Computed values

formula; space group; case; theory; remark; result; lab value
AgAuAsPO4; Pm, #6; -; r²SCAN+D3(BJ); -; hole effective mass mh* harmonically averaged over directions 0.277 mₑ; -
Hf3Ta3Ir10; P2/m, #10; -; DFT (PBEsol); -; "DOS within ~0.4 eV of EF 0.506 states/eV per atom; mixing enthalpy with respect to Pbam Hf3Ir5 and Pbam Ta3Ir5 6.769 meV per atom"; -
CeRuSi3; I4mm; (100) surface, 6.2 Å film; r²SCAN+SOC; -; DOS within ~0.2 eV of EF 1.395 states/eV per atom; -
CsZnInP2; C2/m, #12; -; HISS+SOC; -; calculated energy gap 1.86 eV; -
Pt4Cu3Sn; I4/mmm, #139; -; hybrid DFT (HSE06); -; DOS within ~0.2 eV of EF 0.254 states/eV per atom; -
MgY2ScC; P4/mmm; neutral C vacancy, 30-atom cell, from the pure elements; r²SCAN+D3(BJ); -; defect formation enthalpy ΔHf 1.28 eV; -
NaHF2; Pnnm; (001) surface, 8.6 Å film; BLYP; doubtful: it includes the strain energy of another functional's geometry; surface energy γ 0.26 J/m2; -
Ti2Si3; Fmmm, #69; -; optB88-vdW; -; DOS within ~0.4 eV of EF 0.376 states/eV per atom; -
2H-AgNiO2; P63/mmc; neutral O vacancy, 32-atom cell; hybrid DFT (HSE06); doubtful: the cells may differ in a second way, such as a distortion that only some of them made, so their differences needn't come from the stated change; largest local magnetic moment (spin contribution) 1.703 μB; -
AuCu3; I4/mmm, #139; -; OFR2; doubtful: it includes the strain energy of another functional's geometry; E_form -0.03 eV per atom; AuCu3 (phase not stated): formation enthalpy -27.5 kJ/mol, or -0.0712 eV/atom (298 K)
Ta3Cr8Ga; P3m1, #156; neutral chromium monovacancy (V_Cr) (site 1 of 4), 36-atom supercell; HSEsol; -; DOS within ~0.4 eV of EF 0.506 states/eV per atom; -
Ti5Pt3; P63/mcm, #193; neutral titanium monovacancy (V_Ti) (8-fold site), 32-atom supercell; DFT (r2SCAN); -; DOS within ~0.4 eV of EF 1.000 states/eV per atom; -